{"compound": "amorphous SiO2 surface model (OH coverage = 4.1 nm⁻²)", "system": "band of the wag of CH2 bonded to C and N (mixed with the umbrella of CH3 bonded to C; 2 modes per cell) at the reacting site before the step O-H* + (O)2Hf(NEtMe)2* → (O)3Hf(NEtMe)* + HNEtMe (earlier: Hf(NEtMe)4 binds at O-H and loses NEtMe as HNEtMe, then the grafted group loses NEtMe as HNEtMe to another O-H), in-plane cell area of 1.5 nm²", "method": "DFT (PBEsol)", "remark": "such values missed their lab check in r2SCAN+rVV10; one small patch, and a learned potential made the glass", "intensity-weighted mean harmonic frequency [cm^-1]": 1326}